The reaction O-H* + HfCpCl3 → O-HfCl3* + CpH (HfCpCl3 = trichloro(cyclopentadienyl)hafnium) at a full inhibitor layer of butanethiol (bound by BuSH + OH* → C4H9S* + H2O; 3.3 per nm²) on OH-terminated amorphous HfO<sub>2</sub> (6.7 OH nm⁻²) (A = 1.19 nm² per cell) was studied in ωB97M-V//r2SCAN+rVV10 (remark: not checked against measurements; a surface atom is drawn up, over an unknown barrier; one patch of a glass that a learned potential made), where its adsorbed-product state energy with respect to the isolated reactants equals 0.21 eV. Within rev-vdW-DF2//r2SCAN+rVV10, the reaction Ru(EtCp)* + H2 → RuH* + EtCpH on TiN(111), with a full layer of O in the places of the next N, and H on one O in three, carrying the product of O-H* + Ru(EtCp)(NC4H4) → O-Ru(EtCp)* + pyrrole (0.93 nm² cell) (remark: not checked against measurements; the precursor's own reaction is doubtful) is found to have a ΔE<sub>r</sub> for non-interacting reactants going to non-interacting products of 2.65 eV. Within r2SCAN+rVV10, the reaction [C7H5O2]* + Ru(tmm)(CO)3 → [C7H5O2]Ru(tmm)(CO)2* + CO (Ru(tmm)(CO)3 = tricarbonyl(trimethylenemethane)ruthenium) at a full inhibitor layer of benzoic acid (bound by PhCOOH + OH* → C7H5O2* + H2O; 3.4 per nm²), less one molecule per cell, on OH-terminated amorphous SiO<sub>2</sub> (4.1 OH nm⁻²) (A = 1.45 nm² per cell) (remark: not checked against measurements; one patch of a glass that a learned potential made; the slab has a lower form) is found to have an adsorbed-product state energy with respect to the isolated reactants of 0.58 eV and a ΔE<sub>r</sub> for non-interacting reactants going to non-interacting products of 0.70 eV.